Calculated properties

r2SCAN+U gives AgCoPO4 [I-4] a shear modulus of 14.6 GPa, a Young modulus of 41.3 GPa, a Poisson's ratio of 0.41, a volumetric mass density of 4.33 g/cc, a bulk modulus (K) of 77.1 GPa and a universal elastic anisotropy (AU) of 0.82.
r2SCAN+rVV10 gives RaHAt [P4/nmm, tetragonal] an average Bader volume per Ra atom of 31.8 Å³, an average Bader volume per H atom of 13.3 Å³ and an average Bader volume per At atom of 51.8 Å³.
DFT (r2SCAN) gives V₂Mo [I4/mmm, tetragonal] a density of states at the Fermi energy of 1.21 per eV per atom.
r2SCAN+rVV10 gives K₂Tl₃Br₅ [C2/m, monoclinic] an electron effective mass along the b axis of 0.54 mₑ, an electron mass parallel to the c-axis of 1.1 mₑ and a me* (⊥ bc) of 9.1 mₑ.